Simulation summary

HfSnS2Se2 [P3m1], -2.25% uniaxial strain along [11-20] / r2SCAN+D3(BJ) (remark: without LO-TO splitting) / top zone-centre optical mode: 339 cm^-1
Sr3HfTi2O9 [#123] / DFT (PBEsol) (remark: without LO-TO splitting) / top zone-centre optical mode: 793 cm^-1